{"compound": "L11 PtPd(11-20) slab", "space_group": "R-3m", "system": "film thickness 5.5 Å", "method": "EAM (force field)", "surface formation energy [J m-2]": 2.19}
{"compound": "FeB-type TiSi(0 0 1) slab", "space_group": "Pnma", "system": "film thickness 10.0 Å", "method": "BLYP", "remark": "doubtful: it includes the strain energy of another functional's geometry", "surface formation energy [J m-2]": 1.84}
{"compound": "orthorhombic MnVP2(0 1 0) slab", "space_group": "Pmn21", "system": "film thickness 10.6 Å", "method": "PBE", "remark": "doubtful: it includes the strain energy of another functional's geometry", "surface formation energy [J m-2]": 2.45}
{"compound": "cubic Pt(1 1 1) slab", "space_group": "Fm-3m", "system": "film thickness 11.5 Å", "method": "PBEsol", "remark": "doubtful: it includes the strain energy of another functional's geometry", "surface formation energy [J m-2]": 1.96, "observed": "Pt (Fm-3m): mean surface energy = 2.28 J/m² (solid at melting point)"}
{"compound": "tetragonal Ti3Pd5(1 1 0) slab", "space_group": "P4/mmm", "system": "film thickness 11.7 Å", "method": "r2SCAN", "remark": "doubtful: it includes the strain energy of another functional's geometry", "surface formation energy [J m-2]": 1.65}
{"compound": "orthorhombic Sc2TaNbO8(0 0 1) slab", "space_group": "Immm", "system": "film thickness 10.3 Å", "method": "revPBE", "remark": "doubtful: it includes the strain energy of another functional's geometry", "surface formation energy [J m-2]": 0.38}
{"compound": "rock-salt MgO(1 1 0) slab", "system": "film thickness 10.4 Å", "method": "PBEsol", "surface formation energy [J m-2]": 2.36, "observed": "MgO (Fm-3m): mean surface energy = 1 J/m² (298 K, in vacuum)"}
{"compound": "rhombohedral Tl2ClBr(11-20) slab", "space_group": "R-3m", "system": "film thickness 9.1 Å", "method": "PET-MAD-S 1.6 (machine-learned potential)", "surface formation energy [J m-2]": 0.15}
{"compound": "rutile MgF2(0 0 1) slab", "system": "film thickness 7.5 Å", "method": "r2SCAN", "surface formation energy [J m-2]": 1.21}
{"compound": "TiTaN2", "space_group": "P-3m1", "system": "(10-10) surface, 7.6 Å film", "method": "PBEsol", "remark": "doubtful: it includes the strain energy of another functional's geometry", "surface formation energy [J m-2]": 2.13}
{"compound": "hexagonal Tl2VCS(11-20) slab", "space_group": "P-6m2", "system": "film thickness 3.4 Å", "method": "PET-OMat-S (machine-learned potential)", "surface formation energy [J m-2]": 0.49}
{"compound": "rutile-type CrO2(0 0 1) slab", "system": "film thickness 5.8 Å", "method": "PET-OMat-S (machine-learned potential)", "surface formation energy [J m-2]": 1.13}
{"compound": "alpha-quartz SiO2", "space_group": "P3221", "system": "(0001) surface, 12.7 Å film", "method": "SevenNet-l3i5+D3(BJ) (machine-learned potential)", "surface formation energy [J m-2]": 2.40, "observed": "SiO2 (quartz, P3121): mean surface energy = 0.78 J/m² (powder)"}
{"compound": "TaTiO4", "space_group": "Cmmm", "system": "(010) surface, 10.2 Å film", "method": "LDA", "remark": "doubtful: it includes the strain energy of another functional's geometry", "surface formation energy [J m-2]": 0.86}
{"compound": "orthorhombic HfZrSi2(1 0 0) slab", "space_group": "Pmn21", "system": "film thickness 7.5 Å", "method": "PBEsol", "surface formation energy [J m-2]": 2.06}
{"compound": "CuPt-ordered In2PAs(11-20) slab", "system": "film thickness 4.2 Å", "method": "PBEsol", "surface formation energy [J m-2]": 0.51}